Computed values

* amorphous InGaZnO4 generated with a cooling rate of 270 K/ps, O atom (bonded to 2 In and 2 Ga at 1.87 to 2.28 Å), quenched, defect-free, sample ID 7: HSE06 on r2SCAN geometries (remark: such values missed their lab check; a learned potential made the glass) ¹⁷O NMR quadrupolar coupling parameter C_Q 3.21 MHz
* F⁻-induced Ge–O bond scission of Ge(OH)3-OH in water, 3 extra explicit H2O, [etchant] = 1 M, associative pathway: DLPNO-CCSD(T)/CBS//B3LYP-D4 plus ωB97M-V/SMD solvation (remark: this method missed its lab check; in ωB97M-V/SMD it lies below a neighboring minimum, so is no barrier from that side) relative Gibbs energy of TS2 (2 H transfers, 25 °C, separated reactants = 0) 82.4 kJ/mol
* Al-terminated Al3Ta(110) slab with W substituted at one Al site 1.1 Å below the surface: r2SCAN+rVV10 on rescaled rev-vdW-DF2 geometries (remark: the same calculation in rev-vdW-DF2 missed its lab check on pure metals) substitution energy of W for Al relative to bulk W and bulk Al 1.47 eV, impurity segregation energy, E(this site) − E(same site type 4.0 Å deep) -0.31 eV
* InAs (F-43m) with Zn on 3.12% of the In sites (5.6×10²⁰ cm⁻³), periodic array of neutral dopants, at the undoped r2SCAN+rVV10 lattice, no spin-orbit coupling: LAK on r2SCAN geometries (remark: not checked against measurements) hole Fermi energy E_v − E_F of the undoped host at equal hole density in the rigid-band approximation 0.176 eV, g(E_F) of the undoped host in the rigid-band model at equal hole concentration 4.9e+21 per eV per cm³
* monoclinic hafnium oxide, H_{i}–Ba_{Hf} center, charge -3, C1 symmetry, atom: the defect's H, with 3 Hf, 4 O and 1 Ba as neighbours: DFT-r2SCAN (remark: may depend on the cell's size and k-points) ω_E (stiffest axis, all other atoms clamped) 1319 1/cm, Einstein wavenumber along the intermediate principal axis (all other atoms fixed) 1273 1/cm, Einstein wavenumber along the softest principal axis (all other atoms fixed) 906 1/cm
* fluorinated wurtzite ZnO(10-10) with 11.9 F/nm², ligand transfer F* + HBr → Br* + HF, which hands Br to a top Zn atom (originally bonded to 4 F and 1 O), A = 1.34 nm² per surface cell: HSE06-D3(BJ)//r2SCAN+rVV10 (remark: not checked against measurements; the surface is metastable, as it has a lower form) E_ads before reaction (negative = bound) -0.38 eV, reaction energy from the separated reactants to the separated products -0.86 eV, energy of reaction from the isolated reactants to the adsorbed products, without desorption -1.03 eV, product desorption energy 0.17 eV
* gaseous [MgF2]2, name: magnesium difluoride dimer: ωB97M-V without VV10//ωB97X-D3(BJ) electric dipole moment 0.01 D
* bare Si(001) slab with the (2×1) reconstruction, band of the scissor of PH2 bonded to Si (one mode per cell) at the reacting site after the step PH3(g) → PH2* + H* (at the two atoms of one dimer (bare Si and bare Ge)), A_cell = 2.4 nm²: DFT-PBEsol (remark: the product may have lower forms) ν̃_harm 1023 1/cm